DFT results

wurtzite GaN in P63mc, interstitial Fe, charge +2, spin 2, about Cs symmetry, nucleus: Ga with 4 N at 1.93 to 1.98 Å, 4.06 Å from the atom with the most spin, mean of 2 alike / HSE / quadrupole coupling eQVzz/h of ⁶⁹Ga 17.3 MHz / field-gradient asymmetry η 0.16 / net spin on the atom (in its Voronoi cell) 0.012 electrons / net s spin on the atom (in its PAW sphere) 0.004 electrons / net p spin on the atom (in its PAW sphere) 0.008 electrons / net d spin on the atom (in its PAW sphere) 0.001 electrons
β-Ga2O3, substitutional chromium impurity at the gallium site, charge 0, spin 3/2, on the Ga site with 6 O at a mean 2.00 Å, about Cs symmetry, nucleus: Ga with 6 O at 1.94 to 2.08 Å, 3.08 Å from the atom with the most spin, mean of 2 alike / PBEsol on HSE06 geometries / quadrupole coupling eQVzz/h of ⁶⁹Ga 10.3 MHz / net spin on the atom (in its Voronoi cell) 0.005 electrons